Simulation summary

- monoclinic hafnia, F at the O position, oxygen site having 3 hafnium neighbours, mean distance 2.08 Å, excess of spin-up over spin-down worth 1 μB at charge 0 and 0 μB at charge -1: HISS (remark: a lower electronic state was found; the host also self-traps holes; such values missed their lab check) vertical emission energy for radiative hole capture at charge state -1 5.53 eV
- beta-silicon nitride, Fe interstitial, spin-polarized, total moment 4 μB at charge state +2 and 3 μB at charge state +1: r²SCAN (remark: such energies were too low in their lab check) classical (Franck-Condon) emission energy for radiative electron capture at charge +2 3.78 eV, optical ionization energy (vertical) for electron detrapping from charge +1 4.90 eV, vertical emission energy for radiative hole capture at charge state +1 0.09 eV, vertical excitation energy from the VBM to the defect level, initial charge state +2 1.20 eV
- diamond cubic silicon, pair made of the C interstitial and an As substitutional, total magnetic moment 0 μB for q = +1 and 1 μB for q = 0, metastable configuration at q = 0: HSE06 (remark: such energies were too low in their lab check) classical (Franck-Condon) emission energy for radiative electron capture at charge +1 0.33 eV, optical ionization energy (vertical) for electron detrapping from charge 0 0.53 eV, vertical emission energy for radiative hole capture at charge state 0 0.61 eV, vertical excitation energy from the VBM to the defect level, initial charge state +1 0.81 eV
- 4H-silicon carbide, Be at the Si position, Si_h site, net magnetic moment 1 μB when the charge is -1 and 0 μB when it is -2: DD-r²SCAN (remark: such values missed their lab check) classical (Franck-Condon) emission energy for radiative electron capture at charge -1 1.40 eV, optical ionization energy (vertical) for electron detrapping from charge -2 2.74 eV, vertical emission energy for radiative hole capture at charge state -2 0.76 eV, vertical excitation energy from the VBM to the defect level, initial charge state -1 2.10 eV
- monoclinic gallium(III) oxide, C at the O position, O site type: 3 × Ga at mean 1.91 Å, spin polarization 0 μB at q = +4 and 1 μB at q = +3, metastable minimum used for q = +4: HSE06 (remark: it has rearranged away from the named sites; one charge is never the lowest (negative U); an unsure charge correction; such energies were too low in their lab check) classical (Franck-Condon) emission energy for radiative electron capture at charge +4 0.51 eV, optical ionization energy (vertical) for electron detrapping from charge +3 3.55 eV
- wurtzite GaN (P63mc), Ca on Ga's site next to interstitial H, net spin 1 μB at charge +1 and 0 μB at charge 0: HSE06 (remark: such energies were too low in their lab check) classical (Franck-Condon) emission energy for radiative electron capture at charge +1 2.54 eV, vertical excitation energy from the VBM to the defect level, initial charge state +1 0.68 eV
- low quartz (silicon dioxide), Hg at the Si position, total magnetic moment 0 μB for q = 0 and 1 μB for q = -1, metastable configuration at q = 0: DD-r²SCAN (remark: a lower electronic state was found; such values missed their lab check) classical (Franck-Condon) emission energy for radiative electron capture at charge 0 5.12 eV, optical ionization energy (vertical) for electron detrapping from charge -1 9.34 eV, vertical emission energy for radiative hole capture at charge state -1 1.24 eV, vertical excitation energy from the VBM to the defect level, initial charge state 0 5.46 eV
- zinc-blende Si₀.₅Ge₀.₅, Se at the Si position, ordered alloy, total magnetic moment 0 μB for q = +2 and 1 μB for q = +1: DD-r²SCAN (remark: such values missed their lab check) classical (Franck-Condon) emission energy for radiative electron capture at charge +2 0.72 eV, optical ionization energy (vertical) for electron detrapping from charge +1 0.78 eV, vertical emission energy for radiative hole capture at charge state +1 0.31 eV, vertical excitation energy from the VBM to the defect level, initial charge state +2 0.38 eV
- wurtzite AlN (P63mc), C on N's site, net spin 1 μB at charge 0 and 0 μB at charge -1: DD-r²SCAN (remark: this level is far from its measurements; such values missed their lab check) classical (Franck-Condon) emission energy for radiative electron capture at charge 0 3.55 eV, optical ionization energy (vertical) for electron detrapping from charge -1 5.22 eV, vertical emission energy for radiative hole capture at charge state -1 1.42 eV, vertical excitation energy from the VBM to the defect level, initial charge state 0 3.10 eV